Calculated properties

HfNb2CN2 (P-3m1), (10-10) surface, 5.5 Å film / PBEsol / ⟨dNN⟩: 2.030 Å / geometric slab thickness excluding atomic radii: 4.203 Å / minimum atomic pair distance r_min: 2.010 Å
bronze-phase TiO₂, (110) facet, 7.1 Å film / PBEsol / ⟨dNN⟩: 1.817 Å / geometric slab thickness excluding atomic radii: 6.283 Å / minimum atomic pair distance r_min: 1.752 Å